Computed values

formula & symmetry & system & theory & remark & result \\
\hline
NaSr2Pb2B3N6 & Fmmm & - & mTASK & - & hole mass (harmonic mean over directions) 0.536 m_e \\
Mg2CdHgTe4 & P3m1, trigonal & - & r²SCAN & - & hole mass (harmonic mean over directions) 0.240 m_e \\
La5NO2Se2S2 & C2/m, monoclinic & - & r²SCAN & - & hole mass (harmonic mean over directions) 2.143 m_e; energy of mixing from La5NO2S4 and La5NO2Se4 in the C2/m structure -3.498 meV/atom \\
Pb7S3Se4 & C2/m, monoclinic & - & r²SCAN & doubtful & hole mass (harmonic mean over directions) 0.145 m_e \\
Pb4SeTeS2 & Cmmm & - & TASK & doubtful & hole mass (harmonic mean over directions) 0.143 m_e \\
Y2CBr2 & R-3m, rhombohedral & atomically thin sheet, 2 layers thick & rVV10 & doubtful & hole mass (harmonic mean over directions) 0.766 m_e \\
Pb2CdS3 & Cmcm, orthorhombic & - & r2SCAN+SOC & - & hole mass (harmonic mean over directions) 0.371 m_e \\
SnBiSbTe4 & P2/m, monoclinic & - & rev-vdW-DF2 & - & hole mass (harmonic mean over directions) 0.137 m_e \\
Zr2Ti2SeS7 & Cm, monoclinic & - & SOGGA11 & - & hole mass (harmonic mean over directions) 0.278 m_e \\
Zn4SSe2Te & Amm2, orthorhombic & - & vdW-DF3-opt1 & - & hole mass (harmonic mean over directions) 0.187 m_e \\
LaSbO4 & I41/a, tetragonal & - & r²SCAN & doubtful & hole mass (harmonic mean over directions) 4.014 m_e \\
Ba3SrSnS5 & Cm, monoclinic & - & GGA-PBEsol & doubtful & hole mass (harmonic mean over directions) 0.456 m_e \\
TlCrO2Cl2 & Pmm2 & - & r2SCAN+rVV10 & doubtful & hole mass (harmonic mean over directions) 1.181 m_e \\
KGaSe2 & C2/c & - & GGA-PBEsol & - & hole mass (harmonic mean over directions) 0.948 m_e; shear modulus (Hill average) 8.59 GPa; Young's modulus (Hill average) 21.97 GPa; Poisson's ratio (Hill average) 0.279; longitudinal speed of sound in a polycrystal 2.715 km/s; transverse speed of sound in a polycrystal 1.503 km/s \\
Mn2GeBr6 & C2/m, monoclinic & - & rMS-RPBEl & doubtful: differences from other cells or methods may come from unequal k-meshes, smearings or other settings & hole mass (harmonic mean over directions) 1.233 m_e \\
AlSiO3 & P-31m & - & r²SCAN & - & hole mass (harmonic mean over directions) 0.852 m_e \\